Cs2MnBr6 (Fm-3m, no. 225), (110) slab, film 11.2 angstroms in thickness; r2SCAN; magnetization M 0.3 μB per atom
CaY2Se4 (Imma), (110) surface, 14.5 Å film; LDA; electron affinity (EA) 4.1 eV
W3Si5C8 (Cm, no. 8), point defect Al_Si (site 5 of 5), 1/10 substitution; HSE12s; N(E) within ~0.4 eV of E_F 0.123 states/eV per atom
LaRhP (I41md, no. 109), (110) slab, film 7.2 angstroms in thickness; PBEsol; calculated electronic band gap 0.0 eV; vs expt.: bulk LaRhP (I41md): band gap = 0 eV (a metal, no gap)
Pb3Sn2SeTe4 (I4/mmm, no. 139), (110) slab, film 12.6 angstroms in thickness; r2SCAN+rVV10; calculated minimum vertical band gap 0.668 eV
CdZn3S3Te (Cm, no. 8); PET-MAD-S 1.6+D3(BJ) (machine-learned potential); lowest Γ-point phonon frequency excluding acoustic modes (imaginary reported as negative) 30.73 cm^-1
La13Zn2 (P-1, no. 2), point defect Au_Zn, 1/4 substitution; SG4 (remark: doubtful: it includes the strain energy of another functional's geometry); ΔE_sub -0.9 eV
BeGeN2, thin film exposing the (110) face, about 7 Å thick, orientation given in the ordered crystal's axes, with cadmium in place of the outermost beryllium; HISS+SOC; calculated minimum vertical band gap 2.500 eV